Relaxed structures from a DFT study of these cases:
- an As vacancy with added 2 F near the interface of Al2O3 on cation-terminated In0.5Ga0.5As(001)
- an As vacancy near the interface of Al2O3 on cation-terminated In0.5Ga0.5As(001)

They can include metastable forms and reference structures, such as a clean host or a free molecule. Learned potentials proposed many of the starting structures, and made any amorphous part.

A periodic cell (Al58As47F2Ga28H2In28O98, charge +1), relaxed in r2SCAN:
263
Lattice="11.849 0 0 0 11.7451 0 0.4268 0.5867 31.418" pbc="T T T"
In 0.476 0.121 0.047
In 6.532 5.633 0.012
Ga 9.104 3.144 0.099
O 7.883 10.597 0.135
Ga 2.668 3.333 0.244
In 11.449 6.593 0.269
In 6.14 0.064 0.458
Ga 2.91 9.171 0.838
Ga 8.985 9.276 0.847
As 4.383 4.761 1.515
As 7.649 1.823 1.651
As 10.255 4.72 1.663
As 7.531 7.478 1.738
As 1.679 1.681 1.818
As 1.55 7.48 1.825
As 10.553 10.794 1.875
As 4.416 10.636 1.994
In 0.042 3.222 3.116
In 5.918 3.277 3.066
Ga 9.019 0.376 3.213
Ga 3.101 6.099 3.186
Ga 8.876 6.085 3.236
In 5.99 8.97 3.272
In 0.077 9.124 3.305
Ga 3.001 0.356 3.383
As 1.675 4.654 4.624
As 7.626 10.553 4.611
As 4.452 1.81 4.707
As 10.296 1.851 4.713
As 7.509 4.641 4.685
As 4.324 7.609 4.732
As 10.285 7.588 4.666
As 1.675 10.559 4.784
In 6.024 0.254 6.117
Ga 3.023 3.234 6.133
In 11.921 6.136 6.107
Ga 8.942 9.088 6.116
In 11.872 0.316 6.151
Ga 8.902 3.24 6.175
In 5.963 6.146 6.159
Ga 3.01 9.097 6.221
As 7.568 1.742 7.639
As 1.648 1.782 7.604
As 4.364 4.681 7.628
As 10.289 4.707 7.614
As 1.623 7.614 7.636
As 7.562 7.646 7.605
As 4.399 10.578 7.631
As 10.279 10.562 7.606
Ga 3.013 0.319 9.052
Ga 8.93 0.272 9.09
In 5.957 3.212 9.093
In 11.868 3.213 9.076
Ga 3.001 6.145 9.065
Ga 8.924 6.179 9.065
In 5.963 9.089 9.097
In 11.851 9.084 9.08
As 1.617 4.701 10.536
As 7.545 4.722 10.549
As 4.365 7.58 10.542
As 1.61 10.609 10.49
As 10.292 1.742 10.575
As 4.362 1.754 10.58
As 10.277 7.604 10.577
As 7.554 10.562 10.561
Ga 2.959 9.099 11.871
In 6.008 0.322 12.043
Ga 2.975 3.252 11.977
Ga 8.914 3.251 11.986
In 11.91 6.154 12.041
Ga 8.883 9.065 12.009
In 11.884 0.261 12.053
In 5.944 6.141 12.082
As 4.34 10.493 13.332
As 1.557 7.793 13.435
As 1.657 1.802 13.516
As 7.565 1.862 13.51
As 4.284 4.663 13.545
As 10.281 4.707 13.526
As 7.572 7.59 13.546
As 10.238 10.52 13.468
Ga 3.008 6.375 14.761
Ga 2.991 11.902 14.789
Ga 8.922 0.304 14.881
In 11.597 2.929 14.88
In 5.931 9.138 14.882
In 5.89 3.229 15.057
Ga 8.982 6.173 15.085
In 11.611 8.944 15.051
F 1.572 5.764 15.95
As 1.513 10.554 16.198
As 4.61 1.266 16.256
As 7.475 10.704 16.294
As 4.445 7.534 16.403
As 7.642 4.533 16.509
As 10.35 1.466 16.62
As 10.378 7.367 16.74
F 2.749 3.984 17.23
Ga 2.863 9.019 17.491
Ga 8.783 9.065 17.483
In 6.457 6.446 17.772
Ga 3.402 2.265 17.98
Ga 8.867 2.839 18.026
In 1.879 5.663 18.08
O 1.57 7.71 18.149
In 0.527 12.026 18.11
In 6.21 12.055 18.267
O 7.33 8.198 18.386
O 1.695 1.954 18.662
O 7.872 1.496 18.954
O 4.564 3.241 19.034
H 9.62 3.737 19.038
O 3.02 10.036 18.96
O 8.749 10.171 19.118
O 4.291 0.779 19.529
O 3.477 5.931 19.482
O 0.894 4.609 19.628
Al 0.932 8.299 19.659
O 5.818 10.381 19.711
Al 4.75 4.761 19.824
O 6.144 5.845 19.792
O 11.327 9.236 19.782
Al 7.245 9.329 19.763
O 11.697 11.681 20.021
Al 1.243 2.904 20.074
Al 10.173 10.653 20.133
Al 4.066 10.821 20.087
O 11.893 7.048 20.616
Al 4.492 2.221 20.669
Al 8.062 1.463 20.777
O 11.537 2.521 20.786
O 2.307 8.278 20.82
O 6.343 2.172 20.966
Al 3.188 6.804 20.99
O 9.631 0.531 21.114
O 2.697 2.931 21.085
Al 0.521 5.49 21.14
O 7.23 8.242 21.201
O 4.848 4.02 21.433
Al 6.286 6.719 21.365
Al 10.935 8.399 21.427
O 8.615 3.104 21.513
O 9.572 9.645 21.498
Al 11.476 0.851 21.645
O 3.227 10.607 21.73
Al 10.35 3.284 21.915
O 2.187 5.622 21.893
O 4.627 6.92 21.948
O 7.414 11.895 21.941
Al 6.802 3.674 21.965
O 11.006 4.927 22.129
O 4.378 1.117 22.183
Al 2.188 9.243 22.34
O 1.312 0.938 22.371
Al 3.125 4.083 22.446
O 7.003 5.443 22.365
O 9.864 7.41 22.47
Al 8.47 8.602 22.543
O 0.37 9.105 22.48
Al 6.058 1.047 22.654
Al 9.04 11.472 22.817
Al 2.908 12.043 22.837
O 10.915 11.469 23.049
O 11.074 2.329 23.219
O 6.569 2.682 23.402
Al 10.329 6.02 23.431
O 2.896 8.091 23.541
O 1.651 3.766 23.589
O 4.194 4.766 23.709
O 8.573 9.982 23.73
Al 1.115 2.066 23.785
Al 3.837 6.569 23.836
Al 11.881 10.261 23.815
O 8.891 1.177 23.943
O 7.613 7.704 23.852
O 1.877 10.369 23.997
Al 7.336 5.999 24.052
O 9.013 5.179 24.216
O 2.854 1.298 24.345
O 11.784 6.364 24.394
O 6.237 12.185 24.401
Al 7.393 1.76 24.637
Al 1.215 5.12 24.72
O 5.316 6.824 24.734
Al 10.369 1.677 24.885
Al 2.449 8.984 25.019
Al 8.2 8.943 25.137
O 12.146 1.45 25.216
Al 5.102 4.637 25.238
O 6.86 4.794 25.246
O 2.653 5.977 25.231
O 11.07 9.567 25.211
O 6.392 9.544 25.416
O 9.503 7.579 25.557
Al 8.6 4.143 25.702
Al 11.436 7.78 25.677
O 10.296 3.363 25.756
Al 3.736 1.463 25.884
Al 5.434 8.16 25.907
Al 6.117 11.218 25.883
O 4.682 3.019 25.96
O 7.886 2.531 26.086
O 1.288 8.328 26.144
O 3.76 8.774 26.152
O 9.791 0.504 26.266
O 1.082 4.313 26.296
O 4.608 11.806 26.549
O 8.633 9.711 26.715
Al 10.327 10.512 26.693
Al 0.776 1.057 26.838
O 4.573 5.359 26.882
Al 2.662 5.119 27.013
O 11.19 6.58 27.03
O 12.133 11.18 27.046
O 2.432 1.502 27.118
Al 11.462 3.677 27.081
Al 9.423 6.658 27.058
O 6.633 7.465 27.07
O 8.788 5.038 27.248
O 6.982 12.066 27.215
Al 8.505 1.273 27.373
Al 2.632 8.122 27.544
Al 4.898 3.667 27.731
O 11.583 2.081 27.857
O 1.958 6.479 27.954
Al 7.672 8.834 28.047
Al 5.647 6.33 28.107
O 3.144 3.826 28.199
O 10.858 9.456 28.206
O 4.213 7.583 28.335
O 6.319 4.612 28.447
Al 12.152 6.223 28.437
O 6.096 9.704 28.436
Al 5.444 12.122 28.364
O 4.945 2.104 28.477
O 8.873 2.666 28.543
O 8.905 7.461 28.474
O 1.993 9.537 28.649
Al 0.393 10.43 28.611
Al 8.063 4.218 28.713
O 11.79 4.511 28.672
Al 3.11 1.969 28.759
O 9.261 12.048 28.82
O 3.738 11.914 29.148
Al 10.568 1.441 29.217
Al 5.211 8.563 29.411
Al 10.03 8.48 29.465
O 8.472 9.501 29.53
O 6.189 7.103 29.733
O 11.474 7.195 29.672
Al 3.045 10.477 29.742
O 11.772 11.793 29.701
Al 8.098 11.159 29.791
O 6.541 12.028 29.832
O 1.744 2.153 29.911
Al 0.656 3.554 30.02
O 8.343 4.753 30.428
O 10.912 2.697 30.566
O 4.186 9.37 30.564
H 4.136 3.274 30.691
O 1.499 4.679 31.064
O 10.477 8.804 31.19
O 2.138 10.774 31.22

A periodic cell (Al58As47F2Ga28H2In28O98, charge +1), relaxed in r2SCAN:
263
Lattice="11.849 0 0 0 11.7451 0 0.4268 0.5867 31.418" pbc="T T T"
In 6.539 5.619 0.02
In 0.473 0.112 0.052
Ga 9.108 3.13 0.101
O 7.894 10.595 0.127
Ga 2.668 3.31 0.239
In 11.445 6.593 0.275
In 6.146 0.054 0.452
Ga 8.986 9.271 0.847
Ga 2.918 9.165 0.855
As 4.389 4.738 1.518
As 7.656 1.806 1.658
As 10.262 4.708 1.665
As 7.54 7.465 1.745
As 1.685 1.665 1.825
As 1.556 7.465 1.832
As 10.558 10.778 1.885
As 4.432 10.627 2.004
In 0.051 3.212 3.118
In 5.926 3.259 3.073
Ga 9.024 0.359 3.221
Ga 3.108 6.076 3.19
Ga 8.885 6.069 3.243
In 6.001 8.954 3.28
In 0.085 9.108 3.314
Ga 3.01 0.341 3.39
As 1.684 4.631 4.638
As 7.635 10.534 4.625
As 4.462 1.792 4.719
As 10.308 1.836 4.715
As 7.519 4.622 4.694
As 4.334 7.588 4.734
As 10.297 7.567 4.677
As 1.688 10.541 4.794
In 6.03 0.232 6.129
Ga 3.031 3.206 6.149
In 0.086 6.118 6.12
Ga 8.953 9.064 6.126
In 11.885 0.303 6.154
Ga 8.916 3.22 6.181
In 5.97 6.126 6.165
Ga 3.022 9.07 6.227
As 1.665 1.743 7.63
As 7.584 1.716 7.645
As 4.367 4.665 7.636
As 10.305 4.682 7.626
As 7.572 7.62 7.616
As 4.413 10.543 7.644
As 10.298 10.541 7.606
As 1.64 7.593 7.652
Ga 8.948 0.24 9.089
Ga 3.02 0.257 9.081
In 5.966 3.192 9.082
In 11.897 3.2 9.088
Ga 3.01 6.121 9.091
Ga 8.935 6.151 9.074
In 5.978 9.058 9.117
In 11.875 9.079 9.087
As 4.382 1.717 10.561
As 10.316 1.708 10.564
As 1.622 4.695 10.567
As 7.542 4.7 10.551
As 4.379 7.559 10.575
As 10.296 7.595 10.571
As 1.631 10.544 10.559
As 7.583 10.526 10.578
Ga 8.921 3.209 11.947
In 6.02 0.288 12.03
Ga 3.007 3.212 11.956
Ga 2.963 9.011 11.975
Ga 8.919 9.032 12.029
In 11.9 0.251 12.071
In 5.962 6.127 12.108
In 11.919 6.187 12.07
As 4.361 10.48 13.348
As 10.261 4.677 13.45
As 1.672 1.806 13.493
As 7.614 1.803 13.479
As 4.341 4.58 13.522
As 10.279 10.48 13.505
As 1.68 7.591 13.583
As 7.597 7.579 13.594
Ga 3.046 11.957 14.761
Ga 8.973 0.301 14.89
In 11.811 3.2 14.898
In 5.895 9.088 14.915
In 5.949 3.155 15.006
Ga 2.904 5.868 15.044
Ga 8.905 5.988 15.033
In 11.838 9.008 15.007
F 1.181 5.04 15.435
As 1.58 10.696 16.25
As 4.569 1.344 16.299
As 7.433 10.746 16.297
As 4.386 7.462 16.388
As 10.369 1.654 16.504
As 7.564 4.546 16.553
As 10.322 7.445 16.579
F 3.201 4.452 16.763
Ga 2.857 9.002 17.413
Ga 8.742 9.129 17.502
Ga 3.309 2.81 17.652
In 6.351 6.478 17.826
In 0.458 0.594 18.002
Ga 8.853 2.879 18.01
O 1.474 7.973 18.207
In 6.131 0.378 18.316
O 1.648 2.336 18.419
O 7.377 8.18 18.403
In 11.908 6.45 18.482
O 7.885 1.515 18.925
O 4.494 3.295 18.977
H 9.633 3.78 19.007
O 2.855 10 19.08
O 8.792 10.175 19.118
O 3.478 6.02 19.506
O 4.337 0.71 19.584
Al 1.388 9.036 19.612
O 0.713 4.784 19.655
O 5.77 10.28 19.683
Al 4.662 4.825 19.805
O 6.154 5.82 19.82
Al 7.261 9.317 19.781
O 11.537 9.382 19.88
O 11.721 11.827 19.921
Al 1.195 3.102 19.959
Al 10.235 10.705 20.128
Al 4.071 10.794 20.141
O 11.692 7 20.542
Al 4.435 2.247 20.588
Al 8.067 1.499 20.752
O 11.546 2.596 20.761
O 6.326 2.2 20.913
O 2.627 3.003 21.004
Al 3.155 6.815 20.972
O 2.269 8.301 20.953
O 9.647 0.545 21.092
O 7.235 8.234 21.21
Al 0.48 5.553 21.253
O 4.805 4.019 21.399
Al 6.247 6.727 21.381
Al 11.012 8.426 21.408
O 9.603 9.624 21.435
O 8.614 3.128 21.488
Al 11.498 0.924 21.626
O 3.232 10.61 21.782
Al 10.345 3.322 21.915
Al 6.756 3.705 21.927
O 2.147 5.671 21.946
O 7.411 11.927 21.902
O 4.591 6.947 21.985
O 4.348 1.193 22.164
O 10.985 4.946 22.235
O 1.325 0.955 22.363
Al 3.107 4.099 22.416
O 6.964 5.455 22.384
O 9.92 7.457 22.513
Al 8.509 8.596 22.525
Al 2.203 9.246 22.472
Al 6.041 1.086 22.604
O 0.388 9.078 22.553
Al 9.05 11.493 22.791
Al 2.92 12.09 22.829
O 10.932 11.463 23.003
O 11.075 2.31 23.184
O 6.569 2.696 23.363
Al 10.302 6.071 23.509
O 1.65 3.766 23.587
O 2.928 8.112 23.639
O 4.19 4.765 23.693
O 8.592 9.995 23.695
Al 1.115 2.072 23.782
Al 3.855 6.574 23.82
O 7.633 7.715 23.848
Al 11.869 10.269 23.837
O 8.892 1.183 23.922
Al 7.28 6.019 24.075
O 1.866 10.368 24.06
O 8.975 5.208 24.248
O 2.846 1.302 24.351
O 11.799 6.38 24.43
O 6.224 12.198 24.362
Al 7.385 1.77 24.599
Al 1.224 5.122 24.724
O 5.343 6.822 24.726
Al 10.36 1.682 24.876
Al 2.457 9.004 25.101
Al 8.216 8.956 25.115
O 12.136 1.449 25.207
Al 5.075 4.623 25.236
O 2.671 5.958 25.248
O 11.068 9.578 25.236
O 6.831 4.778 25.254
O 6.395 9.55 25.4
O 9.522 7.578 25.551
O 10.285 3.364 25.744
Al 8.574 4.144 25.7
Al 11.45 7.789 25.705
Al 6.112 11.229 25.848
Al 3.728 1.459 25.886
Al 5.444 8.164 25.902
O 4.666 3.013 25.962
O 7.878 2.519 26.062
O 1.291 8.332 26.206
O 3.777 8.761 26.217
O 9.787 0.502 26.252
O 1.076 4.304 26.297
O 4.602 11.797 26.53
O 8.631 9.705 26.709
Al 10.321 10.515 26.705
Al 0.769 1.057 26.831
O 4.572 5.353 26.893
Al 2.66 5.108 27.018
O 11.187 6.571 27.043
O 2.425 1.492 27.119
Al 11.45 3.675 27.075
Al 9.422 6.65 27.051
O 6.618 7.464 27.079
O 12.13 11.183 27.06
O 8.778 5.032 27.25
O 6.976 12.056 27.196
Al 8.497 1.268 27.355
Al 2.639 8.099 27.597
Al 4.896 3.659 27.734
O 11.573 2.076 27.851
O 1.956 6.456 27.976
Al 7.667 8.828 28.042
Al 5.64 6.324 28.121
O 3.142 3.811 28.205
O 10.858 9.45 28.212
Al 12.147 6.208 28.447
O 4.205 7.554 28.399
O 6.09 9.699 28.444
Al 5.446 12.103 28.353
O 4.946 2.088 28.465
O 8.857 2.654 28.533
O 6.313 4.605 28.462
O 8.903 7.457 28.464
Al 0.394 10.422 28.62
Al 8.058 4.21 28.716
O 11.78 4.497 28.675
O 1.992 9.527 28.682
Al 3.111 1.955 28.757
O 9.263 12.034 28.799
O 3.741 11.9 29.142
Al 10.565 1.427 29.211
Al 5.222 8.556 29.434
Al 10.026 8.47 29.462
O 8.469 9.493 29.527
O 6.215 7.103 29.743
O 11.467 7.182 29.68
O 11.765 11.782 29.711
Al 3.052 10.472 29.761
Al 8.102 11.152 29.783
O 6.547 12.024 29.825
O 1.743 2.135 29.91
Al 0.655 3.537 30.015
O 8.347 4.738 30.433
O 10.908 2.681 30.564
O 4.199 9.372 30.585
H 4.14 3.251 30.692
O 1.499 4.655 31.066
O 10.475 8.799 31.189
O 2.15 10.775 31.24

A periodic cell (Al58As47F2Ga28H2In28O98, charge +1), relaxed in r2SCAN:
263
Lattice="11.849 0 0 0 11.7451 0 0.4268 0.5867 31.418" pbc="T T T"
In 0.474 0.118 0.048
In 6.546 5.627 0.021
Ga 9.115 3.14 0.103
O 7.899 10.603 0.128
Ga 2.671 3.319 0.237
In 11.456 6.608 0.267
In 6.156 0.07 0.455
Ga 8.998 9.284 0.845
Ga 2.925 9.178 0.854
As 4.4 4.748 1.52
As 7.668 1.82 1.663
As 10.278 4.722 1.661
As 7.556 7.476 1.742
As 1.696 1.673 1.822
As 1.567 7.476 1.832
As 10.569 10.791 1.884
As 4.442 10.64 2.001
In 0.072 3.23 3.113
In 5.943 3.279 3.076
Ga 9.043 0.378 3.222
Ga 3.13 6.097 3.188
Ga 8.906 6.086 3.238
In 6.021 8.974 3.272
In 0.103 9.126 3.312
Ga 3.029 0.36 3.387
As 1.708 4.65 4.632
As 7.657 10.55 4.621
As 4.483 1.808 4.719
As 10.331 1.855 4.714
As 7.545 4.642 4.691
As 4.357 7.612 4.733
As 10.316 7.587 4.676
As 1.708 10.561 4.789
In 6.062 0.255 6.126
Ga 3.057 3.232 6.145
In 0.115 6.141 6.111
Ga 8.976 9.088 6.126
In 11.911 0.325 6.152
Ga 8.944 3.244 6.179
In 6.005 6.157 6.157
Ga 3.05 9.102 6.223
As 7.614 1.742 7.643
As 1.688 1.774 7.625
As 4.408 4.69 7.623
As 10.339 4.706 7.621
As 1.671 7.617 7.641
As 7.601 7.646 7.622
As 4.442 10.577 7.643
As 10.324 10.566 7.607
Ga 3.061 0.312 9.072
Ga 8.982 0.276 9.092
In 6.005 3.224 9.081
In 11.919 3.22 9.094
Ga 3.056 6.152 9.067
Ga 8.979 6.18 9.07
In 6.003 9.09 9.117
In 11.901 9.094 9.076
As 1.682 4.714 10.544
As 7.604 4.713 10.547
As 1.673 10.578 10.515
As 10.344 1.742 10.59
As 4.405 1.785 10.576
As 4.415 7.569 10.57
As 10.339 7.609 10.576
As 7.607 10.569 10.565
Ga 2.996 9.053 11.928
In 11.968 0.275 12.048
In 6.064 0.36 12.015
Ga 8.954 3.243 11.999
Ga 3.047 3.289 12
In 11.979 6.168 12.042
Ga 8.945 9.07 12.001
In 6.023 6.134 12.088
As 4.393 10.528 13.288
As 10.327 10.52 13.445
As 1.737 1.826 13.523
As 7.58 1.882 13.534
As 10.35 4.714 13.502
As 7.649 7.593 13.538
As 1.621 7.718 13.544
As 4.387 4.67 13.593
Ga 8.993 0.317 14.809
In 5.982 9.166 14.806
Ga 3.078 11.917 14.777
In 11.661 2.947 14.864
Ga 3.175 6.371 14.878
Ga 9.083 6.184 15.069
In 11.68 8.975 15.078
In 5.977 3.292 15.179
F 2.012 5.326 16.24
As 7.632 10.622 16.192
As 1.52 10.685 16.195
As 4.657 1.273 16.312
As 4.524 7.721 16.417
As 7.785 4.607 16.516
As 10.325 1.521 16.567
As 10.468 7.363 16.75
Ga 2.827 9.105 17.436
Ga 8.834 9.019 17.544
F 4.808 4.953 17.7
In 6.452 6.435 17.764
Ga 8.89 2.876 18.037
In 0.378 0.372 18.083
O 1.54 7.832 18.095
In 6.42 11.921 18.122
Ga 3.39 1.797 18.198
In 1.722 5.818 18.237
O 7.348 8.207 18.39
O 1.585 2.05 18.584
O 7.885 1.507 18.935
O 4.268 3.089 19.121
H 9.691 3.706 19.062
O 2.714 9.939 19.087
O 8.698 10.212 19.124
Al 4.683 4.738 19.519
O 3.353 5.942 19.533
O 3.965 0.699 19.646
O 5.709 10.364 19.617
O 0.823 4.614 19.652
Al 1.137 8.58 19.656
O 6.071 5.878 19.778
Al 7.187 9.325 19.765
O 11.384 9.31 19.767
O 11.647 11.744 20.013
Al 1.196 2.916 20.087
Al 3.927 10.741 20.11
Al 10.156 10.67 20.144
O 12.003 7.12 20.543
Al 4.367 2.228 20.731
Al 8.012 1.467 20.775
O 11.487 2.53 20.786
O 6.26 2.131 20.93
O 2.378 8.275 20.922
O 9.583 0.522 21.134
Al 3.184 6.767 21.058
O 2.588 2.912 21.174
Al 0.499 5.552 21.154
O 7.181 8.242 21.197
O 4.796 4.059 21.321
Al 6.231 6.694 21.353
Al 10.979 8.394 21.366
O 8.558 3.103 21.476
O 9.575 9.598 21.451
Al 11.425 0.878 21.677
O 3.212 10.584 21.796
Al 10.295 3.306 21.902
Al 6.668 3.684 21.902
O 7.365 11.879 21.927
O 2.143 5.628 21.953
O 4.608 6.925 22.023
O 10.984 4.946 22.113
O 4.326 1.127 22.225
O 6.974 5.427 22.345
O 1.264 0.907 22.404
O 9.895 7.402 22.436
Al 2.19 9.221 22.427
Al 3.091 4.098 22.453
Al 8.478 8.575 22.509
O 0.37 9.117 22.477
Al 6.016 1.04 22.641
Al 8.992 11.483 22.827
Al 2.868 12.034 22.87
O 10.865 11.463 23.064
O 11.027 2.328 23.202
O 6.521 2.684 23.359
Al 10.329 6.029 23.434
O 1.628 3.763 23.628
O 2.88 8.084 23.627
O 4.194 4.756 23.699
O 8.555 9.962 23.699
Al 1.097 2.068 23.795
O 7.619 7.676 23.83
Al 11.852 10.258 23.814
O 8.844 1.188 23.94
Al 3.833 6.564 23.853
Al 7.353 5.965 24.017
O 1.848 10.359 24.045
O 9.019 5.159 24.201
O 2.818 1.292 24.37
O 11.782 6.363 24.406
O 6.211 12.192 24.395
Al 7.343 1.791 24.617
Al 1.204 5.113 24.745
O 5.292 6.802 24.78
Al 10.337 1.671 24.875
Al 8.187 8.925 25.115
Al 2.43 8.994 25.086
O 12.113 1.452 25.215
Al 5.091 4.666 25.247
O 6.857 4.787 25.231
O 11.057 9.552 25.215
O 2.657 5.942 25.262
O 6.375 9.532 25.407
O 9.492 7.56 25.551
Al 8.588 4.136 25.701
Al 11.427 7.772 25.691
O 10.275 3.351 25.763
Al 3.726 1.468 25.89
Al 5.417 8.154 25.929
Al 6.106 11.213 25.871
O 4.673 3.028 25.962
O 7.86 2.526 26.08
O 1.271 8.316 26.194
O 3.749 8.773 26.209
O 9.772 0.491 26.253
O 1.059 4.31 26.323
O 4.598 11.803 26.545
O 8.619 9.694 26.701
Al 10.311 10.502 26.689
Al 0.763 1.053 26.829
O 4.571 5.352 26.914
Al 2.653 5.105 27.031
O 11.174 6.566 27.038
O 12.122 11.175 27.046
O 2.418 1.495 27.123
Al 11.438 3.666 27.091
Al 9.408 6.649 27.058
O 6.615 7.463 27.094
O 8.773 5.029 27.249
O 6.973 12.049 27.212
Al 8.491 1.263 27.36
Al 2.623 8.102 27.589
Al 4.894 3.658 27.737
O 11.573 2.069 27.861
O 1.948 6.458 27.983
Al 7.66 8.827 28.044
Al 5.637 6.322 28.134
O 3.137 3.808 28.212
O 10.845 9.45 28.203
Al 12.136 6.207 28.443
O 4.2 7.565 28.384
O 6.084 9.703 28.443
Al 5.437 12.105 28.361
O 4.94 2.09 28.473
O 8.866 2.654 28.539
O 6.315 4.601 28.47
O 8.896 7.454 28.474
Al 12.23 10.424 28.611
Al 8.059 4.207 28.718
O 11.764 4.498 28.688
O 1.977 9.528 28.679
Al 3.104 1.955 28.759
O 9.256 12.035 28.806
O 3.731 11.902 29.148
Al 10.558 1.428 29.217
Al 5.211 8.561 29.43
Al 10.021 8.474 29.462
O 8.461 9.492 29.529
O 11.462 7.187 29.675
O 11.763 11.781 29.708
O 6.195 7.103 29.753
Al 3.038 10.472 29.759
Al 8.094 11.152 29.785
O 6.539 12.024 29.834
O 1.742 2.14 29.92
Al 0.653 3.542 30.022
O 8.352 4.743 30.433
O 10.91 2.68 30.573
O 4.189 9.375 30.581
H 4.151 3.271 30.692
O 1.501 4.662 31.067
O 10.485 8.815 31.183
O 2.147 10.779 31.243
